* YPa3Pt4 (P-1): DFT (r2SCAN) formation energy per atom -1.09 eV atom⁻¹
* triclinic CsK6Lu7Hf5O24 (P-1): DFT (r2SCAN) formation energy per atom -3.25 eV atom⁻¹
* hexagonal AlP (P63cm): DFT (r2SCAN) formation energy per atom -0.51 eV atom⁻¹ [measured: AlP (F-43m): formation enthalpy -39.3 kcal/mol, or -0.852 eV/atom (298 K)]
* trigonal Li2AlHO2 (P-3m1): DFT (r2SCAN) formation energy per atom -2.14 eV atom⁻¹
* tetragonal CsRuIrSi2 (I-4m2): DFT (r2SCAN) formation energy per atom -0.40 eV atom⁻¹
* rhombohedral RbCrO2 (R-3m): DFT (r2SCAN) formation energy per atom -2.02 eV atom⁻¹
* YHfTi2Ta3N10 (Amm2): DFT (r2SCAN) formation energy per atom -1.49 eV atom⁻¹
* tetragonal Zr2Co5GeB2 (P4/mbm): DFT (r2SCAN) formation energy per atom -0.44 eV atom⁻¹
* rhombohedral La3Ge5 (R32): DFT (r2SCAN) formation energy per atom -0.85 eV atom⁻¹
* Ba4PdPt3Si4 (R3): DFT-PBEsol formation energy per atom -0.93 eV atom⁻¹
* triclinic Li9In2N5 (P-1): DFT (r2SCAN) formation energy per atom -0.39 eV atom⁻¹
* Pt3Cd7 (Imm2): DFT (r2SCAN) formation energy per atom -0.29 eV atom⁻¹
* monoclinic Bi31TcAs16S31Cl (Pm): r2SCAN+rVV10 formation energy per atom -0.29 eV atom⁻¹
* BiGe24Si11O71F (P1): DFT (r2SCAN) formation energy per atom -2.10 eV atom⁻¹
* hexagonal Sc4Mg11Si (P-6m2): DFT (r2SCAN) formation energy per atom -0.03 eV atom⁻¹
* orthorhombic Fe2W2MoO12 (Pbcn): r2SCANh formation energy per atom -2.07 eV atom⁻¹